Simulation summary

PBEsol predicts that Al$_{11}$InO$_{17}$ [#194] ((10-10) biaxial strain, ε$_{∥}$ = +2%, ε$_{⊥}$ = 0) has a lowest zone-centre optic mode frequency (negative when imaginary) of 31.75 1/cm, a ⟨ε$_{∞}$⟩ of 3.275 and an isotropically averaged refractive index n(λ → ∞) of 1.810. AM05 predicts that As$_{3}$Mn$_{4}$Ru$_{8}$Sb [#221] (under uniaxial strain of -2.25% in the [001] direction) has a N(E) within ~0.4 eV of E$_{F}$ of 0.621 states/eV per atom, an electron spin polarization in an energy window around E$_{F}$ of 70.47 % and a maximum local spin moment of 3.344 μB. TM predicts that FeRh4In5 [P4/mmm] has a calculated bandgap of 0.00 eV. optPBE-vdW predicts that TaMo3S4Te4 [Pm] (remark: doubtful: it includes the strain energy of another functional's geometry) has a formation energy of -0.60 eV/atom.